1. molybdenum at a Σ5 coincidence-site-lattice symmetric tilt boundary in fcc Cu, (210) plane and [001] tilt axis, 1.17 solute atoms per nm²: GGA-PBEsol (remark: the same calculation in r2SCAN missed its lab check) E_seg at the most stable site (reference: most stable site in bulk Cu, negative = bound) -0.36 eV